1. dissociative electron capture by gaseous PH2(NH2) to give PH(NH2) + H⁻: ωB97M-V//ωB97X-D3(BJ) (remark: not checked against measurements; a structure keeps a stray imaginary mode) 0 K thermochemical limit for the reaction 2.42 eV
2. TiN (space group Fm-3m), free-standing 1.06 nm thick (100) film, 5 atomic layers: r²SCAN (remark: this method missed its lab check on elements' work functions) work function 2.76 eV
3. amorphous HfO2 with 6.7 OH per nm², reaction O-H* + Hf(NMe2)4 → O-Hf(NMe2)3* + HNMe2 (Hf(NMe2)4 = tetrakis(dimethylamido)hafnium) at a full inhibitor layer of trimethoxy(phenyl)silane (bound by SiPh(OMe)3 + H* → SiC8H11O2* + CH4O; 2.5 per nm²), 1.19 nm² cell, gas at 10 Pa: transition-state theory on ωB97M-V//r2SCAN+rVV10 (remark: not checked against measurements; from a constrained structure, not a true saddle; one patch of a glass that a learned potential made; with estimated vibrations) log10 of the rate constant from the adsorbed state in s⁻¹ at 250 °C -31.8
4. 4H-SiC, nearest-neighbor H_i–P_Si pair, 4H polytype, charge 0, Cs symmetry, local vibrational mode: the highest of 5: PBEsol at r2SCAN's lattice harmonic frequency 1482 1/cm
5. rutile TiO2 supercell (16 formula units) with 1 Y and 1 Ta substituting for Ti atoms, single-domain Cm phase, lowest-energy configuration sampled, clamped at its stress-free lattice, 0 K, parent rutile axes ordered a ≤ b: LDA (remark: the same calculation in r2SCAN+rVV10 missed its lab check; the rutile cell can't hold a distortion that may lower it; a very soft mode makes the permittivity uncertain along one axis; functionals disagree on how polar it is; the cell is polar, so this may be a frozen ferroelectric's response; undoped rutile TiO2 comes out much too soft) lowest eigenvalue of ε(0) 215, intermediate principal static dielectric constant 640, highest principal value of the static permittivity tensor 1170
6. second TS of F⁻-induced Ge–O bond scission in aqueous Ge(OH)F2-OGe(OH)3 (a molecular model of GeO2), 3 further explicit waters, etchant at 1 mol/L, associative path; at this point: Ge-O forms: ωB97M-V/SMD//B3LYP-D4 Wiberg bond order (WBO) of the germanium–oxygen bond to the leaving group 0.67, intrinsic atomic orbital (IAO) charge on the Ge center 1.83 e, intrinsic atomic orbital (IAO) charge of the departing oxygen -0.92 e, Wiberg bond index of the forming Ge–O bond 0.07
7. adsorbed OBO on Rh(111): rev-vdW-DF2 net adsorbate charge (Bader partitioning of the electron density) -0.56 e, ΔWF on adsorption, 1.01 nm² per adsorbate 0.29 eV, maximum harmonic vibrational wavenumber of the adsorbate 1773 1/cm
8. B1 MgO, B_Mg defect, q = 0, 1 unpaired e⁻, off-site B, n_def = 1 × 10²⁰ cm⁻³: PBEsol (partly with r2SCAN force constants) + T-matrix and Boltzmann transport (remark: the same calculation in r2SCAN missed its lab check; leaves out scattering by the defect's spin or reorientation) phonon thermal conductivity at 300 K with mean free paths limited to 20 nm by boundary scattering 15.7 W m⁻¹ K⁻¹, phonon thermal conductivity at 300 K with mean free paths limited to 100 nm by boundary scattering 23.8 W m⁻¹ K⁻¹, phonon thermal conductivity at 300 K with mean free paths limited to 1000 nm by boundary scattering 31.8 W m⁻¹ K⁻¹